Q: What does r2SCAN meta-GGA give for TlTaF6 in R-3m?
A: The E_form is -3.20 eV atom⁻¹.

Q: What does band alignment (HSE06, as a correction to r²SCAN+rVV10) give for the (010) surface of SmBr3 in Cmcm (remark: 4f levels left out)?
A: The HSE06 minimum band offset relative to rutile TiO2 is -0.84 eV, the energy barrier for hole transfer from rutile-phase TiO2 calculated with HSE06 is -0.84 eV and the HSE06 conduction band offset at the most stable surface relative to rutile TiO2 is 1.13 eV.

Task: estimate the r2SCAN meta-GGA result for a Vac_O⁰ center in strontium gallium tantalate (Sr2GaTaO6) in #87.
Answer: net moment change per monovacancy (ΔM_vac) 0.00 μ_B

Task: estimate the r2SCAN meta-GGA result for SnPb2Cu (001) in #140.
Answer: electron work function 3.73 eV

Task: estimate the r²SCAN+rVV10 result for Nb8Hf8CsSi16Sb9Te7 in #8.
Answer: E_form -0.62 eV atom⁻¹

Q: What does r²SCAN+rVV10 give for the (100) surface of Li4Sr4Sb3As in Pmn21?
A: The surface energy γ is 0.77 J m⁻².

Task: estimate the r2SCAN meta-GGA result for AgCu3Th2 in #191.
Answer: E_form -0.14 eV atom⁻¹

Q: What does HSE06, as a correction to r²SCAN+rVV10 give for CuCsTe (001) in #129?
A: The IP_HSE06 is 1.34 eV and the depth of the HSE06 conduction band edge below the vacuum level at the most stable surface is 0.23 eV.

Task: estimate the r2SCAN meta-GGA result for W4YCaBa4N12 (010) in #65.
Answer: surface energy γ 0.33 J m⁻²

Q: What does HSE06 hybrid DFT give for Ti3B20O6N20 in #1?
A: The theoretical smallest direct gap is 2.13 eV.

Q: What does r²SCAN+rVV10 give for K19InSn(CN2)11 in P1?
A: The bulk modulus B0 is 30 GPa.

Task: estimate the HSE06 hybrid DFT result for Zn5MgO6 in #185.
Answer: theoretical smallest direct gap 2.86 eV, calculated density 5.19 g/cm^3 and decomposition energy ΔEd (compound minus competing phases) 19 meV per atom

Task: estimate the r2SCAN meta-GGA result for BeAl2SiO6 in Cmcm.
Answer: calculated density 3.64 g/cm^3, decomposition energy ΔEd (compound minus competing phases) 42 meV per atom and atomisation energy per atom 6.40 eV atom⁻¹

Q: What does r2SCAN meta-GGA give for AlFe2Mn2WVSi (112) in #115 (NSP calculation)?
A: The electron work function is 4.81 eV.

Task: estimate the r2SCAN meta-GGA result for In3Hf2Sc7Sr2C3O2 in #99.
Answer: average volume per atom 19.4 A^3/atom

Q: What does r2SCAN meta-GGA give for GaCu2Pd5 in #123?
A: The magnetic moment per atom is 0.00 μ_B/atom.